DFT results

Ca2Pt [No. 225] by r2SCAN -> elastic constant (C11) 102 GPa, elastic constant (C12) 19.9 GPa, elastic constant (C44) 11.4 GPa
K2NaPaO4 [No. 10] by r2SCAN -> mean Bader charge (K) 0.82 e, mean Bader charge (Na) 0.87 e, mean Bader charge (Pa) 2.83 e, mean Bader charge (O) -1.33 e